DFT results

r²SCAN predicts that orthorhombic CoMnSi2N4 [#17] has an E_compound − E_competing phases of 19 meV per atom.
GGA-PBE predicts that La2Lu2Hf3O12 [P-1] has an E_compound − E_competing phases of 49 meV per atom.
r²SCAN+rVV10 gives AcOF [R-3m] an E_compound − E_competing phases of -55 meV per atom.
r²SCAN+rVV10 gives monoclinic K2CuNiCl6 [#14] an E_compound − E_competing phases of 24 meV per atom.
r²SCAN+rVV10 gives triclinic RbCa(OH)3 [#1] an E_compound − E_competing phases of 27 meV per atom.
r²SCAN predicts that NaBe2F5 [Cc] has an E_compound − E_competing phases of 33 meV per atom.
r²SCAN predicts that hexagonal Ca7As3 [#186] has an E_compound − E_competing phases of 33 meV per atom.
r²SCAN+D4 gives (SO2)(SOF2) [P1] an E_compound − E_competing phases of 36 meV per atom.
r²SCAN+rVV10 gives monoclinic RbFe2Br7 [#5] an E_compound − E_competing phases of 1 meV per atom.
r²SCAN gives trigonal Fe2Mo3N6 [#162] an E_compound − E_competing phases of 82 meV per atom and a Fermi-level density of states of 0.28 per eV per atom.
GGA-PBE predicts that Zr5B4Cl [P3m1] has an E_compound − E_competing phases of 23 meV per atom.
r²SCAN+rVV10 predicts that orthorhombic BaInAlSe4 [#40] has an E_compound − E_competing phases of 10 meV per atom.
r²SCAN+U gives MnGeO4 [I41md] an E_compound − E_competing phases of 1 meV per atom.
r²SCAN+U gives Al3VO6 [P-1] an E_compound − E_competing phases of 22 meV per atom.
r²SCAN+U gives monoclinic Sr4Fe4O11 [#12] an E_compound − E_competing phases of 23 meV per atom.
r²SCAN predicts that rock-salt lanthanum antimonide has an E_compound − E_competing phases of -291 meV per atom and a Fermi-level density of states of 0.06 per eV per atom.
r²SCAN gives hexagonal ScIrSi [#189] an E_compound − E_competing phases of 50 meV per atom and a Fermi-level density of states of 0.26 per eV per atom.
r²SCAN predicts that tetragonal ZrCoAl5 [#123] has an E_compound − E_competing phases of -6 meV per atom and a Fermi-level density of states of 0.29 per eV per atom.
r²SCAN+rVV10 gives monoclinic strontium hydroxyfluoride [#8] an E_compound − E_competing phases of 38 meV per atom.
r²SCAN predicts that tetragonal MnZnSi2As4 [#82] has an E_compound − E_competing phases of 34 meV per atom.
GGA-PBE predicts that monoclinic Gd5Mn2O12 [#12] has an E_compound − E_competing phases of 0 meV per atom.
vdW-DF3-opt2 gives LiLaO [P4/nmm] an E_compound − E_competing phases of 26 meV per atom and a Fermi-level density of states of 0.31 per eV per atom.
r²SCAN+U predicts that orthorhombic Sr2Co2O5 [#26] has an E_compound − E_competing phases of 1 meV per atom.
GGA-PBE predicts that tetragonal CsNbN2 [#92] has an E_compound − E_competing phases of -172 meV per atom.